a bilayer of ZrSSe (S-Zr-Se from the bottom) on GaSe sliding from AbbA BaC to AbbA CbA stacking, sites lettered from the bottom, anions in capitals, strained to a common lattice by r²SCAN+rVV10 (remark: not checked against measurements) -> unit-cell parameter 3.742 Å, equibiaxial strain in the GaSe layer -0.22 %, biaxial mismatch strain in the ZrSSe (S-Zr-Se from the bottom) layer 0.25 %, size of the electrostatic potential jump across an isolated ZrSSe layer strained to this lattice 0.076 V, change in electrostatic potential difference across the slab (vacuum above minus vacuum below) 15.2 mV, reversible 2D polarisation P⊥ (half the absolute change in perpendicular dipole moment per unit area) 0.067 pC/m
hexagonal La2O3 [P-3m1], Ge on La's site next to interstitial O, charge -1, C1 but nearly Cs symmetry, local vibrational mode: the highest of 5, mainly a stretch of Ge-O by RPBE at r²SCAN's lattice (remark: its lab check passed, but had no case like this; the structure may be metastable in r2SCAN; the structure changed as it relaxed) -> ν_harm 742 cm⁻¹
SiO2/Si(001) interface (model 2), Si dangling bond (backed by three Si, a centre of the Pb family) near the interface, 1.2 Å into the Si from interface 2, total charge 0, reaction: Si-H + NH3 → Si-NH2 + H2 by RPBE (remark: one path at one site in one model; the bonds that change differ from those named; not checked against measurements) -> reactant-state energy measured from the neutral passivated site and a gas-phase NH3 molecule at infinite separation 0.74 eV, saddle-point energy measured from the neutral passivated site and a gas-phase NH3 molecule at infinite separation 2.57 eV
amorphous In-Zn oxide (In:Zn = 5:1), In atom (bonded to 6 O; 3.54 Å from the defect) at an O vacancy holding one H (charge +1; as H on metal; the missing O was bonded to 4 In; nearest metals In at 2.1 Å, In at 2.2 Å, In at 2.2 Å, In at 2.4 Å and In at 3.8 Å) by r²SCAN (remark: such values missed their lab check, which had only other elements; a learned potential made the glass; includes a lasting rearrangement of the glass; the sign means little, as η is near 1) -> QCC C_Q for In-115 -89 MHz, quadrupolar asymmetry parameter ηQ 0.93
one Ca atom on defect-free freestanding single-layer InSe by r²SCAN+rVV10 (remark: this method missed its lab check; may not be converged; a lower state that displaces an atom of the sheet isn't counted) -> E_ads at the most favorable site, referenced to the isolated atom, positive for binding 1.42 eV, ΔE at the most stable site vs. bulk Ca 0.82 eV
single Ca atom on suspended h-BN monolayer with a tetravacancy centred on one N whose 6 edge atoms are each terminated by one H, relaxed adsorption geometry by r²SCAN+rVV10 (remark: this method missed its lab check) -> absolute out-of-plane displacement from the sheet mid-plane 2.85 Å
substitutional Fe on the Ti site at the 180° domain wall lying in the (110) plane of tetragonal PbTiO3, a and b fixed to the SrTiO3 lattice, q = -1, defect site (0.5, 0.5, 0.5) in the paraelectric reference cell, 91 Å² of wall per defect by PBEsol on r²SCAN+rVV10 geometries (remark: not checked against measurements; uncorrected for its images' field, which can attract the wall) -> binding energy between defect and domain wall, Eb > 0 for attraction 0.017 eV, unsigned energy difference of the defect between the two domains 0.000 eV
bare, unpassivated (0001) surface of the α polymorph of Al2O3, N atom (in C6H16NSi; bonded to 2 C and Si, and to Al of the surface) of the adsorbed product of the step SiH3* → SiH2* + H* (earlier: SiH3(NiPr2) dissociates at its bond to NiPr2), adsorption density 0.73 nm⁻² by HSE06 ΔSCF on r²SCAN+rVV10 geometries (remark: not checked against measurements; the product may have lower forms) -> N 1s CLS (reference: N bonded to 2 C and Si in SiH3(NiPr2) gas) -0.57 eV
Bi/1T-PtSe2 monolayer (single adatom), prior to any reaction with the substrate by HSE06+D3(BJ)//r²SCAN+rVV10 (remark: the same calculation in r2SCAN+rVV10 missed its lab check) -> energy gain on adsorption of an isolated atom, E(slab) + E(free atom) − E(adatom/slab) 0.85 eV
amorphous Ga-Zn oxide (Ga:Zn = 5:1), Ga atom (bonded to 4 O; 2.54 Å from the defect) at two interstitial H from a split H2 (charge 0; as one H on metal and a hydroxyl; the metals nearest to either H are Ga at 1.6 Å, Ga at 2.4 Å, Ga at 2.5 Å, Zn at 2.8 Å and Ga at 3.0 Å) by LAK on r²SCAN geometries (remark: such values missed their lab check; a learned potential made the glass) -> ⁷¹Ga quadrupolar coupling constant C_Q 19.5 MHz
zirconium disilicide (ZrSi2) [Cmcm, orthorhombic], interstitial iron diffusion, with b the longest axis and c the shortest by RPBE on r²SCAN geometries (remark: not checked against measurements) -> in-plane migration barrier, (010) plane 3.70 eV, upper bound on the migration barrier for three-dimensional diffusion 5.09 eV, solution energy at the highest saddle point, relative to bulk Fe 2.76 eV
c-indium(III) oxide, tungsten-vacancy pair (W_In–v_In), charge +1, spin 1/2, on the In site with 6 O at a mean 2.18 Å and the In site with 6 O at a mean 2.19 Å, about C1 symmetry, nucleus: W with 6 O at 1.78 to 2.15 Å, part of the defect, 5.44 Å from the atom with the most spin by DD-PBE0 on HSE06 geometries (remark: this charge is never the stable one) -> local spin population from Voronoi analysis 0.000 electrons
[Au(C3H4N2)2(H2O)2]³⁺ in aqueous solution, square planar, singlet, ligand bound by 2 ring N, protonated at ring N ×2; ligand, in any protonation state: imidazole by ωB97M-V/SMD//B3LYP-D4 with no outer waters -> highest occupied orbital eigenvalue εH -10.035 eV, LUMO level (possibly a diffuse orbital) -2.089 eV, ΔE_solv (continuum model) -1683.7 kJ mol⁻¹, total dipole moment (COM origin) 3.95 D
amorphous In-Zn oxide (In:Zn = 1:3), Zn atom (bonded to 3 O; to 4 O without the defect; 1.80 Å from the defect) at an O vacancy holding one H (charge -1; as H on metal; the missing O was bonded to 3 In and 1 Zn; nearest metals Zn at 1.8 Å, In at 1.9 Å, Zn at 2.0 Å, In at 2.8 Å and In at 3.7 Å) by LAK on r²SCAN geometries (remark: such values missed their lab check; a learned potential made the glass; it may ionize in a larger cell; metals trap two of the electrons, and in HSE06 such forms are almost never as stable as charge +1; includes a lasting rearrangement of the glass) -> ⁶⁷Zn quadrupole coupling constant (C_Q) 19.8 MHz
cobalt (Co) [Fm-3m, cubic], [011] step on the (100) surface, obtained from the unreconstructed stepped (5 -1 1) surface with single-layer steps and 6.1 Å terraces by r²SCAN+rVV10 on rescaled PBEsol geometries (remark: this method missed its lab check) -> E_step per period along the step 353 meV, formation energy per unit length of step edge 142.4 meV/Å
the second transition state in the aqueous cleavage of the Si-O bond of Si(CH3)(OH)2-OSiH3 (a cluster model of a low-k organosilicate) by HF, 6 further explicit waters, etchant at 1 mol/L, associative path; at this point: Si-O breaks and H transfer by ωB97M-V/SMD//B3LYP-D4 -> bond order (Wiberg) of the Si–O linkage to the departing fragment 0.35, net atomic charge of the silicon centre from intrinsic atomic orbitals 1.82 e, IAO charge on the leaving O -0.94 e